{"compound": "HfSi3C4", "space_group": "P-4m2", "method": "DFT (r2SCAN)", "remark": "doubtful", "hole effective mass mh* harmonically averaged over directions [m_e]": 0.721}
{"compound": "barium hafnium zirconium oxide Ba3Hf2ZrO9", "space_group": "P-3m1", "method": "r²SCAN+rVV10", "remark": "doubtful", "hole effective mass mh* harmonically averaged over directions [m_e]": 1.265}
{"compound": "PbTi4O9", "space_group": "C2", "method": "DFT (r2SCAN)", "hole effective mass mh* harmonically averaged over directions [m_e]": 2.857}
{"compound": "magnesium lead sulfide Mg2PbS3", "space_group": "P-3m1", "method": "DFT (PBEsol)", "hole effective mass mh* harmonically averaged over directions [m_e]": 0.397, "arithmetic mean of the Voigt and Reuss shear moduli [GPa]": 40.93, "modulus of elasticity (Hill average) [GPa]": 103.0, "C11 [GPa]": 116.0, "C12 [GPa]": 42.47}
{"compound": "beryllium cadmium zinc telluride BeCd2Zn2Te5", "space_group": "R3m", "method": "DFT (PBEsol)", "hole effective mass mh* harmonically averaged over directions [m_e]": 0.237, "arithmetic mean of the Voigt and Reuss shear moduli [GPa]": 19.61, "modulus of elasticity (Hill average) [GPa]": 51.62, "C11 [GPa]": 73.82, "C12 [GPa]": 31.50}
{"compound": "Rb2Ga2Br5Cl", "space_group": "P1", "method": "r²SCAN+D3(BJ)-ATM", "hole effective mass mh* harmonically averaged over directions [m_e]": 2.005}
{"compound": "Li2ZnGeS2Se2", "space_group": "C2", "method": "optB88-vdW", "remark": "doubtful", "hole effective mass mh* harmonically averaged over directions [m_e]": 0.585}
{"compound": "Ba2CaSrTaNbO9", "space_group": "P3m1", "method": "N12", "remark": "doubtful", "hole effective mass mh* harmonically averaged over directions [m_e]": 2.109}
{"compound": "cesium rubidium strontium arsenide CsRbSr2As2", "space_group": "P4mm", "method": "DFT (PBEsol)", "hole effective mass mh* harmonically averaged over directions [m_e]": 0.680, "arithmetic mean of the Voigt and Reuss shear moduli [GPa]": 7.17, "modulus of elasticity (Hill average) [GPa]": 19.09, "C11 [GPa]": 36.48, "C12 [GPa]": 4.60}
{"compound": "Cu2HgGeS2Se2", "space_group": "C2", "method": "TASK", "hole effective mass mh* harmonically averaged over directions [m_e]": 0.234}
{"compound": "Sc4S7O", "space_group": "Cm", "method": "hybrid DFT (HSE06)", "hole effective mass mh* harmonically averaged over directions [m_e]": 0.730}
{"compound": "Ca5Se4Te", "space_group": "I4/m", "method": "DFT (r2SCAN)", "hole effective mass mh* harmonically averaged over directions [m_e]": 0.421}